First-principles data

WC gives Ca2MgS3 (space group P-3m1) a hole mass (harmonic mean over directions) of 0.514 m_e.
hybrid DFT (HSE06) gives Ca₂AgCd (space group Fm3̄m) (keeping the Ca₂AgIn lattice) a density of states within about 0.2 eV of the Fermi level of 0.773 states/eV per atom and a mean Fermi velocity of 6.644 10⁵ m/s.